Computed values

- HfZrSe6, ultrathin sheet, biaxially strained in plane by +1%: r2SCAN (remark: doubtful) CBM depth below vacuum 4.95 eV
- SnSe, ultrathin sheet: PBEsol CBM depth below vacuum 3.53 eV
- GeBi2Te4, ultrathin sheet: PBE CBM depth below vacuum 4.23 eV
- Mo2SeTe3, ultrathin sheet, in-plane uniaxial ε = +1%, ⊥ shortest lattice translation: RPBE (remark: doubtful) CBM depth below vacuum 3.51 eV
- Sb2Se2Te, ultrathin sheet, biaxially strained in plane by +3%: LDA CBM depth below vacuum 5.23 eV
- WMoTe4, ultrathin sheet: r2SCAN CBM depth below vacuum 3.84 eV
- SnS2, ultrathin sheet, uniaxial strain εxx = -0.8%, x ∥ shortest lattice vector: HSE06@PBE CBM depth below vacuum 5.02 eV
- ZrSe2, sheet: PBEsol CBM depth below vacuum 5.20 eV